Computed values

## Ir4Zn3In3 [P2/m, #10]
r2SCAN results
heat of formation: -0.13 eV atom⁻¹